{"compound": "free pair of neutral carbon and bismuth atoms", "system": "lowest electronic state found, classical scattering by the repulsive part of the potential, by centre-of-mass energy", "method": "scalar-relativistic ωB97M-V", "remark": "not checked against measurements", "diffusion cross section at 100 eV [Å²]": 3.13, "diffusion cross section at 300 eV [Å²]": 1.83, "diffusion cross section at 1000 eV [Å²]": 0.901, "diffusion cross section at 3000 eV [Å²]": 0.415}